Simulation summary

At the rVV10 level, ZrMoSe4 (P-6m2) shows a formation energy per atom of -0.80 eV atom⁻¹. At the r²SCAN level, tetragonal ordered Sn0.1Si0.4Ge0.5 (No. 82) shows a formation energy per atom of 0.03 eV atom⁻¹. At the PBEsol level, monoclinic InSc3O6 (No. 6) (remark: doubtful: it includes the strain energy of another functional's geometry) shows a formation energy per atom of -3.01 eV atom⁻¹. At the PET-OMat-S (machine-learned potential) level, rhombohedral Fe6AuSn4 (No. 166) shows a formation energy per atom of 0.15 eV atom⁻¹. According to MACE-MPA-0 (machine-learned potential), rhombohedral FeMg3S8 (No. 148) has a formation energy per atom of -0.74 eV atom⁻¹. According to PET-OMAD-S (machine-learned potential), tetragonal ordered Si2.5Ge1.5C (No. 119) has a formation energy per atom of 0.22 eV atom⁻¹. At the LDA level, monoclinic Ti3CN2 (No. 15) (remark: doubtful: it includes the strain energy of another functional's geometry) shows a formation energy per atom of -1.75 eV atom⁻¹. According to PBEsol, a 2D slab of MoSSe has a formation energy per atom of -0.84 eV atom⁻¹. At the PBE level, rhombohedral Li3Fe3NbO8 (No. 166) shows a formation energy per atom of -1.76 eV atom⁻¹. At the PBE level, rhombohedral PdBrI (No. 160) (remark: doubtful: it includes the strain energy of another functional's geometry) shows a formation energy per atom of -0.26 eV atom⁻¹. At the PBE level, PrZn5 (P6/mmm) shows a formation energy per atom of -0.30 eV atom⁻¹. At the PET-OMat-S (machine-learned potential) level, LaNiCoGe2 (I-4m2) shows a formation energy per atom of -0.62 eV atom⁻¹.